First-principles data

- Y₃ScNi₈ in R3m, no. 160: r²SCAN absorption cross section per unit volume of a small sphere in water from 400 to 700 nm 16 μm²/μm³, absorption cross section per unit volume of a small sphere in water from 700 to 1350 nm 3.9 μm²/μm³
- LaYPtZn in Amm2, no. 38: r²SCAN absorption cross section per unit volume of a small sphere in water from 400 to 700 nm 26 μm²/μm³, absorption cross section per unit volume of a small sphere in water from 700 to 1350 nm 5.2 μm²/μm³
- ZrPd₄Sn in Cmmm, no. 65: r²SCAN absorption cross section per unit volume of a small sphere in water from 400 to 700 nm 12 μm²/μm³, absorption cross section per unit volume of a small sphere in water from 700 to 1350 nm 7.9 μm²/μm³
- HfTaSi₂As₂ in P4mm, no. 99: r²SCAN absorption cross section per unit volume of a small sphere in water from 400 to 700 nm 7.4 μm²/μm³, absorption cross section per unit volume of a small sphere in water from 700 to 1350 nm 5.7 μm²/μm³
- MgRuP in P4/nmm, no. 129: r²SCAN absorption cross section per unit volume of a small sphere in water from 400 to 700 nm 14 μm²/μm³, absorption cross section per unit volume of a small sphere in water from 700 to 1350 nm 7.0 μm²/μm³
- La₄PdPt₃ in Pmm2, no. 25: r²SCAN absorption cross section per unit volume of a small sphere in water from 400 to 700 nm 15 μm²/μm³, absorption cross section per unit volume of a small sphere in water from 700 to 1350 nm 9.4 μm²/μm³
- NaCuCoO4 in P2/m: r²SCAN+U absorption cross section per unit volume of a small sphere in water from 400 to 700 nm 20 μm²/μm³, absorption cross section per unit volume of a small sphere in water from 700 to 1350 nm 6.0 μm²/μm³
- MgCu₉Sb₂ in R3̄m, no. 166: r²SCAN absorption cross section per unit volume of a small sphere in water from 400 to 700 nm 15 μm²/μm³, absorption cross section per unit volume of a small sphere in water from 700 to 1350 nm 2.8 μm²/μm³
- La₄ScSb₅ in I4/mmm, no. 139: r²SCAN+rVV10 absorption cross section per unit volume of a small sphere in water from 400 to 700 nm 13 μm²/μm³, absorption cross section per unit volume of a small sphere in water from 700 to 1350 nm 4.8 μm²/μm³
- Y6Al2N in Fm-3m: r²SCAN absorption cross section per unit volume of a small sphere in water from 400 to 700 nm 23 μm²/μm³, absorption cross section per unit volume of a small sphere in water from 700 to 1350 nm 5.6 μm²/μm³
- Mg₅CuGa₄ in P4/mmm, no. 123: r²SCAN absorption cross section per unit volume of a small sphere in water from 400 to 700 nm 12 μm²/μm³, absorption cross section per unit volume of a small sphere in water from 700 to 1350 nm 0.93 μm²/μm³
- Sr₂ZnGa in P2₁/m, no. 11: r²SCAN absorption cross section per unit volume of a small sphere in water from 400 to 700 nm 32 μm²/μm³, absorption cross section per unit volume of a small sphere in water from 700 to 1350 nm 7.9 μm²/μm³
- LaMg₃Ga₂ in C2/m, no. 12: r²SCAN absorption cross section per unit volume of a small sphere in water from 400 to 700 nm 13 μm²/μm³, absorption cross section per unit volume of a small sphere in water from 700 to 1350 nm 4.3 μm²/μm³
- BaPdAl₃ in I4mm, no. 107: r²SCAN absorption cross section per unit volume of a small sphere in water from 400 to 700 nm 22 μm²/μm³, absorption cross section per unit volume of a small sphere in water from 700 to 1350 nm 4.4 μm²/μm³
- YMg₈Cu₄ in I4/mmm, no. 139: r²SCAN absorption cross section per unit volume of a small sphere in water from 400 to 700 nm 19 μm²/μm³, absorption cross section per unit volume of a small sphere in water from 700 to 1350 nm 3.5 μm²/μm³
- RbCuScSe₃ in P2₁/m, no. 11: r²SCAN+rVV10 absorption cross section per unit volume of a small sphere in water from 400 to 700 nm 9.1 μm²/μm³, absorption cross section per unit volume of a small sphere in water from 700 to 1350 nm 13 μm²/μm³
- SrCaGaGe in Amm2, no. 38: r²SCAN absorption cross section per unit volume of a small sphere in water from 400 to 700 nm 14 μm²/μm³, absorption cross section per unit volume of a small sphere in water from 700 to 1350 nm 5.7 μm²/μm³
- Ca₄ZrTa₃N₈ in R3̄m, no. 166: r²SCAN absorption cross section per unit volume of a small sphere in water from 400 to 700 nm 10 μm²/μm³, absorption cross section per unit volume of a small sphere in water from 700 to 1350 nm 26 μm²/μm³
- Mg₇Zn₂Ga₂ in C2/m, no. 12: r²SCAN absorption cross section per unit volume of a small sphere in water from 400 to 700 nm 6.5 μm²/μm³, absorption cross section per unit volume of a small sphere in water from 700 to 1350 nm 1.7 μm²/μm³
- Pd12Ag3Al in P4/mmm: r²SCAN absorption cross section per unit volume of a small sphere in water from 400 to 700 nm 19 μm²/μm³, absorption cross section per unit volume of a small sphere in water from 700 to 1350 nm 4.2 μm²/μm³
- TbMnSi in P4/nmm, no. 129: r²SCAN absorption cross section per unit volume of a small sphere in water from 400 to 700 nm 15 μm²/μm³, absorption cross section per unit volume of a small sphere in water from 700 to 1350 nm 4.4 μm²/μm³
- Sn₆PTe₃Se₂ in C2/m, no. 12: r²SCAN+rVV10 absorption cross section per unit volume of a small sphere in water from 400 to 700 nm 8.6 μm²/μm³, absorption cross section per unit volume of a small sphere in water from 700 to 1350 nm 1.5 μm²/μm³
- AgZn₈Ga₆ in R3̄, no. 148: r²SCAN absorption cross section per unit volume of a small sphere in water from 400 to 700 nm 4.7 μm²/μm³, absorption cross section per unit volume of a small sphere in water from 700 to 1350 nm 1.3 μm²/μm³
- La₅Sn₁₁ in Immm, no. 71: r²SCAN absorption cross section per unit volume of a small sphere in water from 400 to 700 nm 17 μm²/μm³, absorption cross section per unit volume of a small sphere in water from 700 to 1350 nm 4.7 μm²/μm³
- Cu₃GeSe₂S₂ in Fmm2, no. 42: r²SCAN absorption cross section per unit volume of a small sphere in water from 400 to 700 nm 9.9 μm²/μm³, absorption cross section per unit volume of a small sphere in water from 700 to 1350 nm 14 μm²/μm³
- Pt₄Cu₂In₂B in I4/mmm, no. 139: r²SCAN absorption cross section per unit volume of a small sphere in water from 400 to 700 nm 18 μm²/μm³, absorption cross section per unit volume of a small sphere in water from 700 to 1350 nm 7.4 μm²/μm³
- Y2NiIr3Ga4 in P-4m2: r²SCAN absorption cross section per unit volume of a small sphere in water from 400 to 700 nm 16 μm²/μm³, absorption cross section per unit volume of a small sphere in water from 700 to 1350 nm 5.7 μm²/μm³
- W₂Mo₃Si₃ in Ibam, no. 72: r²SCAN absorption cross section per unit volume of a small sphere in water from 400 to 700 nm 11 μm²/μm³, absorption cross section per unit volume of a small sphere in water from 700 to 1350 nm 3.7 μm²/μm³
- Sc₅Mo₂C₇ in Cmmm, no. 65: r²SCAN absorption cross section per unit volume of a small sphere in water from 400 to 700 nm 12 μm²/μm³, absorption cross section per unit volume of a small sphere in water from 700 to 1350 nm 5.9 μm²/μm³
- Y₂Al in Pnma, no. 62: r²SCAN absorption cross section per unit volume of a small sphere in water from 400 to 700 nm 18 μm²/μm³, absorption cross section per unit volume of a small sphere in water from 700 to 1350 nm 5.6 μm²/μm³
- MgIrGe in P4/nmm, no. 129: r²SCAN absorption cross section per unit volume of a small sphere in water from 400 to 700 nm 16 μm²/μm³, absorption cross section per unit volume of a small sphere in water from 700 to 1350 nm 8.2 μm²/μm³
- ScNb₂C₂ in C2/c, no. 15: r²SCAN absorption cross section per unit volume of a small sphere in water from 400 to 700 nm 17 μm²/μm³, absorption cross section per unit volume of a small sphere in water from 700 to 1350 nm 5.9 μm²/μm³